We ran r²SCAN with HSE06 band edges on interstitial Ru (Ru_i) in c-boron nitride (remark: a lower state may be missing; an unsure finite-size correction; a charge may not be stable) and found that its zero phonon line (hole capture at charge +1) is 3.68 eV, its relaxation energy (hole capture at charge +1) is 0.71 eV, its mean phonon energy (hole capture at charge +1) is 110 meV, its lower bound on the Huang Rhys factor (hole capture at charge +1) is 6.4, its classical barrier to nonradiative capture (hole capture at charge +1) is 3.11 eV and its emission width at 300 K (hole capture at charge +1) is 0.67 eV.

When interstitial Ta (Ta_i) in ferroelectric lithium metaniobate (R3c, #161) is calculated with DD-RSH-CAM (remark: a lower state may be missing; an unsure finite-size correction; the guest may have taken a host atom's site; this method missed its lab check on levels), the zero phonon line (hole capture at charge +4) is 4.81 eV, the relaxation energy (hole capture at charge +4) is 0.86 eV, the mean phonon energy (hole capture at charge +4) is 98 meV, the lower bound on the Huang Rhys factor (hole capture at charge +4) is 8.8, the classical barrier to nonradiative capture (hole capture at charge +4) is 4.49 eV and the emission peak if radiative (hole capture at charge +4) is 3.94 eV.